Calculated properties

- Sn2TaSe4Te2 (P3m1, trigonal): rev-vdW-DF2 energy of formation -0.2 eV/atom
- Hg3PbS3Te (R3m, rhombohedral): MACE-MPA-0 (machine-learned potential) energy of formation -0.1 eV/atom
- Zn4AtI7 (Cm, monoclinic): DFT (LDA) energy of formation -0.8 eV/atom
- Co3GaAl2 (I4/mmm), I4/mmm order with 56% unlike pairs: SCAN (remark: doubtful: it includes the strain energy of another functional's geometry) energy of formation -0.5 eV/atom
- TlLa5Se4 (I4/m, tetragonal): DFT (PBEsol) energy of formation -1.7 eV/atom
- InScTe2 (P-3m1, trigonal): DFT (LDA) energy of formation -0.8 eV/atom
- Al3Ni2Lu (P6/mmm, hexagonal): DFT (PBE) energy of formation -0.7 eV/atom
- Cu2Ti2Co (P-3m1, trigonal): DFT (PBEsol) energy of formation 0.1 eV/atom